At the DFT (PBEsol) level, Ge at the Σ11 (332)[1-10] symmetric tilt grain boundary in bcc Mo (one solute atom per 0.93 nm²) (remark: the same calculation in r2SCAN missed its lab check) shows a lowest segregation energy, referenced to a substitutional site in bulk Mo (negative values favour segregation) of -0.56 eV.